ordered Hg0.5Cd0.5S (Pmn2_1) / r2SCAN+rVV10 and r2SCAN / hole polaron mass: 0.78 m_e
Ba3Sc2MoO9 (P-3m1) / DFT (r2SCAN) / hole polaron mass: 6.3 m_e
silicon dioxide (SiO2) (P2_1/c) / DFT (r2SCAN) / hole polaron mass: 14 m_e
ordered Cd0.5Zn0.5SiP2 (I-4) / DFT (r2SCAN) / hole polaron mass: 0.57 m_e
ordered AgCd0.5Zn1.5GaS4 (P1) / DFT (r2SCAN) / hole polaron mass: 1.5 m_e
Ba5Ga4Se10 (Fmm2) / r2SCAN+rVV10 and r2SCAN / hole polaron mass: 6.0 m_e
1T-ZrS2 (P-3m1) / r2SCAN+rVV10 and r2SCAN / hole polaron mass: 1.3 m_e
MgZn2N2 (P-3m1) / DFT (r2SCAN) / hole polaron mass: 1.6 m_e
ordered AgInTe0.5S1.5 (C2) / r2SCAN+rVV10 and r2SCAN / hole polaron mass: 0.52 m_e
Hf2Pt2GaSb (I-42d) / DFT (r2SCAN) / hole polaron mass: 0.73 m_e
MgIn2O4 (Imma) / DFT (r2SCAN) / hole polaron mass: 7.5 m_e
ordered CuGaSe0.5S1.5 (C2) / DFT (r2SCAN) / hole polaron mass: 0.69 m_e
ordered Mg0.5Zn0.5Se (Pmn2_1) / r2SCAN+rVV10 and r2SCAN / hole polaron mass: 1.0 m_e
La2SnO2S3 (Pnma) / DFT (r2SCAN) / hole polaron mass: 1.9 m_e
NaYS2 (R-3m) / DFT (r2SCAN) / hole polaron mass: 1.7 m_e
ZnAlON (Pca21) / DFT (r2SCAN) / hole polaron mass: 3.1 m_e